Simulation summary

Nb$_{2}$HfC$_{3}$ (P$\bar{3}$m1, #164), spin-orbit: if heavy | the Boltzmann equation for a metal (r2SCAN, scaled by Ziman's formula, with PBEsol's spin-orbit correction) | phonon-limited resistivity at 77 K by Ziman's formula in r2SCAN, with any correction for spin-orbit coupling 3.25 μΩ cm
Hf3AlN (Cmcm) | the Boltzmann equation for a metal (r2SCAN, scaled by Ziman's formula, with PBEsol's spin-orbit correction) | phonon-limited resistivity at 77 K by Ziman's formula in r2SCAN, with any correction for spin-orbit coupling 4.78 μΩ cm
Pt2Ag5H4 (Cmmm), spin-orbit: if heavy | the Boltzmann equation for a metal (r2SCAN, scaled by Ziman's formula, with PBEsol's spin-orbit correction) | phonon-limited resistivity at 77 K by Ziman's formula in r2SCAN, with any correction for spin-orbit coupling 1.09 μΩ cm
MgHf3B8 (P6/mmm), spin-orbit: if heavy | the Boltzmann equation for a metal (r2SCAN, scaled by Ziman's formula, with PBEsol's spin-orbit correction) | phonon-limited resistivity at 77 K by Ziman's formula in r2SCAN, with any correction for spin-orbit coupling 0.53 μΩ cm
Co$_{2}$NiTe$_{4}$ (Fd$\bar{3}$m, #227), spin-orbit: if heavy | the Boltzmann equation for a metal (r2SCAN, scaled by Ziman's formula, with PBEsol's spin-orbit correction) | phonon-limited resistivity at 77 K by Ziman's formula in r2SCAN, with any correction for spin-orbit coupling 7.11 μΩ cm
Al$_{2}$Re$_{4}$Nb$_{3}$ (I4/mmm, #139), spin-orbit: if heavy | the Boltzmann equation for a metal (r2SCAN, scaled by Ziman's formula, with PBEsol's spin-orbit correction) | phonon-limited resistivity at 77 K by Ziman's formula in r2SCAN, with any correction for spin-orbit coupling 4.20 μΩ cm
Li2NiSn (F-43m), spin-orbit: if heavy | the Boltzmann equation for a metal (r2SCAN, scaled by Ziman's formula, with PBEsol's spin-orbit correction) | phonon-limited resistivity at 77 K by Ziman's formula in r2SCAN, with any correction for spin-orbit coupling 1.15 μΩ cm
rock-salt thorium mononitride, spin-orbit: if heavy | the Boltzmann equation for a metal (r2SCAN, scaled by Ziman's formula, with PBEsol's spin-orbit correction) | phonon-limited resistivity at 77 K by Ziman's formula in r2SCAN, with any correction for spin-orbit coupling 2.69 μΩ cm
Hf$_{2}$CN (P4/mmm, #123), spin-orbit: if heavy | the Boltzmann equation for a metal (r2SCAN, scaled by Ziman's formula, with PBEsol's spin-orbit correction) | phonon-limited resistivity at 77 K by Ziman's formula in r2SCAN, with any correction for spin-orbit coupling 1.33 μΩ cm
Pt$_{3}$RhW$_{2}$ (Pmn2$_{1}$, #31) | the Boltzmann equation for a metal (r2SCAN, scaled by Ziman's formula, with PBEsol's spin-orbit correction) | phonon-limited resistivity at 77 K by Ziman's formula in r2SCAN, with any correction for spin-orbit coupling 11.86 μΩ cm
In$_{3}$Au$_{2}$Cs (P$\bar{3}$m1, #164), spin-orbit: if heavy | the Boltzmann equation for a metal (r2SCAN, scaled by Ziman's formula, with PBEsol's spin-orbit correction) | phonon-limited resistivity at 77 K by Ziman's formula in r2SCAN, with any correction for spin-orbit coupling 8.05 μΩ cm
WKO$_{3}$ (Pm$\bar{3}$m, #221), spin-orbit: if heavy | the Boltzmann equation for a metal (r2SCAN, scaled by Ziman's formula, with PBEsol's spin-orbit correction) | phonon-limited resistivity at 77 K by Ziman's formula in r2SCAN, with any correction for spin-orbit coupling 0.40 μΩ cm
Sc2HfN3 (P-3m1) | the Boltzmann equation for a metal (r2SCAN, scaled by Ziman's formula, with PBEsol's spin-orbit correction) | phonon-limited resistivity at 77 K by Ziman's formula in r2SCAN, with any correction for spin-orbit coupling 0.77 μΩ cm
TiHfSi$_{2}$Te$_{2}$ (P4mm, #99), spin-orbit: if heavy | the Boltzmann equation for a metal (r2SCAN, scaled by Ziman's formula, with PBEsol's spin-orbit correction) | phonon-limited resistivity at 77 K by Ziman's formula in r2SCAN, with any correction for spin-orbit coupling 2.35 μΩ cm
Na2LuIn3Te6 (P-3m1), spin-orbit: if heavy | the Boltzmann equation for a metal (r2SCAN, scaled by Ziman's formula, with PBEsol's spin-orbit correction) | phonon-limited resistivity at 77 K by Ziman's formula in r2SCAN, with any correction for spin-orbit coupling 15.69 μΩ cm
Hg$_{3}$CuPd$_{5}$ (I4mm, #107), spin-orbit: if heavy | the Boltzmann equation for a metal (r2SCAN, scaled by Ziman's formula, with PBEsol's spin-orbit correction) | phonon-limited resistivity at 77 K by Ziman's formula in r2SCAN, with any correction for spin-orbit coupling 0.77 μΩ cm